Compound; System; Functional; Remark; Result
the reaction W((CH3)3CN)(N(CH3)2)2* → W(N(CH3)2)2* + (CH3)3CN* on Si-terminated tetragonal WSi2(112); -; rev-vdW-DF2; this method missed its lab check; reaction barrier measured from the adsorbed reactant 1.17 eV
gaseous CClBrI⁺; singlet, cation of: bromochloroiodomethyl radical; ωB97X-D3(BJ); -; "harm. freq. (mode 1/6, ascending) 168 cm⁻¹; harm. freq. (mode 2/6, ascending) 220 cm⁻¹; harm. freq. (mode 3/6, ascending) 378 cm⁻¹; harm. freq. (mode 4/6, ascending) 438 cm⁻¹; harm. freq. (mode 5/6, ascending) 899 cm⁻¹; harm. freq. (mode 6/6, ascending) 1012 cm⁻¹"